Computed values

UScSi (uranium scandium silicide) (P4/nmm), (001) facet | r²SCAN | surface energy: 1.1 J/m^2